Calculated properties

compound & system & method & remark & 0 K thermochemical threshold energy [eV] \\
\hline
dissociative electron attachment to gas-phase Mo(O)HCl yielding Cl⁻ and Mo(O)H & - & r2SCAN-D4//ωB97X-D3(BJ) & not checked against measurements & 1.14 \\
gas-phase DEA reaction VO$_{2}$Cl + e⁻ → VO$_{2}$⁻ + Cl & - & ωB97M-V//ωB97X-D3(BJ) & not checked against measurements; unsure, as CCSD(T) disagrees & 2.18 \\
dissociative (e,2e) reaction of gas-phase SnCl$_{3}$(O$_{2}$CH) leading to neutral SnCl$_{3}$ and structurally rearranged O$_{2}$CH⁺ & - & PBE0-D3(BJ)//ωB97X-D3(BJ) & not checked against measurements & 11.03 \\
gas-phase ion-pair dissociation e⁻ + SiBrI → SiBr⁺ + I⁻ + e⁻ & - & CCSD(T)//ωB97X-D3(BJ) & not checked against measurements & 7.15 \\
the gas-phase ion-pair formation e⁻ + XeF2 → XeF⁺ + F⁻ + e⁻ & - & r2SCAN-D4//ωB97X-D3(BJ) & not checked against measurements & 9.76 \\
gas-phase ion-pair formation e⁻ + GaCl(NMe2)2 → GaCl(NMe2)⁻ + NMe2⁺ + e⁻ & - & PBE0-D3(BJ)//ωB97X-D3(BJ) & not checked against measurements; a ground state's spin is unsure; the ion is taken intact, though it has a lower isomer & 9.36 \\
the gas-phase dissociative ionization e⁻ + TeMe(NHMe) → TeMe + NHMe⁺ (rearranged) + 2 e⁻ & - & CCSD(T)//ωB97X-D3(BJ) & not checked against measurements & 7.92 \\
gas-phase dissociative ionization e⁻ + Si2Me6 → SiMe2(SiMe3) + CH3⁺ + 2 e⁻ & - & r2SCAN-D4//ωB97X-D3(BJ) & not checked against measurements & 13.57 \\
the gas-phase dissociative ionization e⁻ + AlMe2(SMe) → AlMe2 + SMe⁺ + 2 e⁻ & - & CCSD(T)//ωB97X-D3(BJ) & not checked against measurements & 13.19 \\
gas-phase dissociative ionization e⁻ + SiMe2(NHMe) → SiMe2⁺ + NHMe + 2 e⁻ & - & B2GP-PLYP-D3(BJ)//ωB97X-D3(BJ) & not checked against measurements & 10.84 \\
the gas-phase ion-pair formation e⁻ + CrO2F2 → CrOF2⁺ + O⁻ + e⁻ & - & CCSD(T)//ωB97X-D3(BJ) & not checked against measurements; some of this molecule's thresholds have a large triples correction; spin-contaminated & 14.29 \\
the gas-phase ion-pair formation e⁻ + MoCp(CO)3 → MoCp(CO)2⁻ + CO⁺ + e⁻ & - & PBE0-D3(BJ)//ωB97X-D3(BJ) & not checked against measurements & 14.60 \\
the gas-phase ion-pair formation e⁻ + AlHMe → AlH⁺ + CH3⁻ + e⁻ & - & B2GP-PLYP-D3(BJ)//ωB97X-D3(BJ) & not checked against measurements & 10.10 \\
the gas-phase dissociative ionization e⁻ + CuFCl → CuF + Cl⁺ + 2 e⁻ & - & PBE0-D3(BJ)//ωB97X-D3(BJ) & not checked against measurements; the double hybrid and the other functionals disagree & 16.00 \\
gas-phase ion-pair dissociation e⁻ + MoF$_{3}$(NH$_{2}$) → MoF$_{2}$(NH$_{2}$)⁺ + F⁻ + e⁻ & - & B2GP-PLYP-D3(BJ)//ωB97X-D3(BJ) & not checked against measurements & 9.62 \\
the gas-phase dissociative electron attachment e⁻ + HfF4(thf) → HfF4⁻ + THF & thf: tetrahydrofuran & ωB97M-V//ωB97X-D3(BJ) & not checked against measurements & 0.69 \\
electron-induced dipolar dissociation of gaseous Co(OAc)$_{2}$ into Co(OAc)⁺ and OAc⁻ & - & B2GP-PLYP-D3(BJ)//ωB97X-D3(BJ) & not checked against measurements & 8.96 \\
gas-phase ion-pair dissociation e⁻ + ScCl$_{2}$I → ScCl$_{2}$⁺ + I⁻ + e⁻ & - & PBE0-D3(BJ)//ωB97X-D3(BJ) & not checked against measurements & 7.81 \\
the gas-phase dissociative electron attachment e⁻ + SiMe(OSiH3) → Si(OSiH3) + CH3⁻ & - & CCSD(T)//ωB97X-D3(BJ) & not checked against measurements & 3.10 \\
the gas-phase dissociative electron attachment e⁻ + HOCO → C(OH) + O⁻ & parent molecule: hydroxyformyl radical & r2SCAN-D4//ωB97X-D3(BJ) & not checked against measurements & 5.29 \\
gas-phase ion-pair formation e⁻ + Ni(vtms)(CO)2 → Ni(CO)2⁻ + SiMe3(vinyl)⁺ + e⁻ & vtms: vinyltrimethylsilane & ωB97M-V//ωB97X-D3(BJ) & not checked against measurements; the double hybrid and the other functionals disagree & 10.10 \\
gas-phase dissociative ionization e⁻ + Sn(SiMe3)Cl3 → Sn(SiMe3)Cl2 + Cl⁺ + 2 e⁻ & - & ωB97M-V//ωB97X-D3(BJ) & not checked against measurements & 16.73 \\
the gas-phase dissociative ionization e⁻ + Ni(OH)(acac) → Ni(acac) + OH⁺ + 2 e⁻ & acac: acetylacetonato & B2GP-PLYP-D3(BJ)//ωB97X-D3(BJ) & not checked against measurements & 16.00 \\
gas-phase dissociative electron attachment e⁻ + TeEtF → TeF⁻ + C2H5 & - & r2SCAN-D4//ωB97X-D3(BJ) & not checked against measurements & -0.02 \\
gas-phase ion-pair formation e⁻ + S(OH)(OEt) → S(OH)⁻ + OEt⁺ (rearranged) + e⁻ & - & B2GP-PLYP-D3(BJ)//ωB97X-D3(BJ) & not checked against measurements & 7.45 \\
O-atom loss on electron ionization of gaseous AlO(OH) (products: Al(OH)⁺ + O + 2 e⁻) & - & ωB97M-V//ωB97X-D3(BJ) & not checked against measurements & 13.26 \\
gas-phase ion-pair formation e⁻ + Rh(EtCp) → Rh⁺ + EtCp⁻ + e⁻ & - & ωB97M-V//ωB97X-D3(BJ) & not checked against measurements; an atom's spin-orbit lowering may be too small & 8.67 \\
dissociative electron attachment to gas-phase GeFI yielding I⁻ and GeF & - & CCSD(T)//ωB97X-D3(BJ) & not checked against measurements & -0.13 \\
the gas-phase dissociative ionization e⁻ + ZnCl(StBu) → Zn(StBu) + Cl⁺ + 2 e⁻ & - & PBE0-D3(BJ)//ωB97X-D3(BJ) & not checked against measurements & 17.41 \\
gas-phase dissociative ionization e⁻ + Si(NHMe) → Si⁺ + NHMe + 2 e⁻ & - & CCSD(T)//ωB97X-D3(BJ) & not checked against measurements & 12.27 \\
gas-phase dissociative electron attachment e⁻ + CH2=C=O → CHCO + H⁻ & parent molecule: ketene & ωB97M-V//ωB97X-D3(BJ) & not checked against measurements & 3.75 \\
ionizing collision of an electron with a free CHCl$_{3}$ molecule producing CCl$_{3}$ + H⁺ + 2e & - & B2GP-PLYP-D3(BJ)//ωB97X-D3(BJ) & this method's mean absolute error is over its lab check's limit & 17.43 \\